DFT results

[ωB97M-V//r2SCAN+rVV10] amorphous SiO2 with 4.1 OH/nm², reaction O-H* + SiH2(NEt2)2 → O-SiH2(NEt2)* + HNEt2 (first ligand exchange), lateral cell area of 1.45 nm² (remark: r2SCAN+rVV10 missed its lab check on barriers; a higher saddle may lie on the way; one patch of a glass that a learned potential made): activation barrier (from the adsorbed state) = 0.22 eV, transition-state energy (relative to the separated reactants) = -0.97 eV, overall barrier (largest rise from any state to a later one, desorption included) = 0.22 eV